DFT results

[r²SCAN] am-Ga2O3, O atom (bonded to 3 Ga; 2.76 Å from the defect) at an O vacancy holding two H (charge +2; as one H on metal and a hydroxyl; the missing O was bonded to 4 Ga; nearest metals Ga at 1.8 Å, Ga at 2.1 Å, Ga at 2.2 Å, Ga at 2.4 Å and Ga at 3.3 Å) (remark: not checked against measurements; a learned potential made the glass; without the cell's charged background, about 0.2 eV higher per unit of positive charge; with the core hole its sign may differ): initial-state O 1s core-level binding energy shift relative to the O average in the defect-free film = 0.52 eV, initial-state ΔBE(O 1s) vs. the same atom without the defect = 0.44 eV
[HSE06-D3(BJ)//r²SCAN+rVV10] amorphous HfF4, reaction Hf(hfac)* + 3 F* → Hf vacancy + HfF3(hfac)(g) at a top Hf atom (originally bonded to 6 F), 1.39 nm² cell (remark: not checked against measurements; one site of one small amorphous model): energy cost of releasing the etch product from the surface into the gas phase = 3.22 eV
[HSE06 at r²SCAN's lattice] 4H-SiC [P63mc, hexagonal], (V_Si + H_i) complex, 4H polytype, charge -1, C3v symmetry (remark: the ground state's spin is unsure): d(H–C) at the defect = 1.096 angstrom
[r²SCAN] amorphous In-Ga oxide (In:Ga = 1:2), O atom (bonded to 1 In and 3 Ga; 2.43 Å from the defect) at an O vacancy holding one H (charge -1; as H on metal; the missing O was bonded to 2 In and 2 Ga; nearest metals Ga at 1.9 Å, Ga at 2.4 Å, In at 2.5 Å, In at 2.6 Å and In at 2.7 Å) (remark: not checked against measurements; a learned potential made the glass; metals trap two of the electrons, and in HSE06 such forms are almost never as stable as charge +1; without the cell's charged background, about 0.2 eV higher per unit of positive charge; with the core hole its sign may differ): initial-state O 1s core-level binding energy shift relative to the O average in the defect-free film = 0.49 eV, initial-state ΔBE(O 1s) vs. the same atom without the defect = 0.31 eV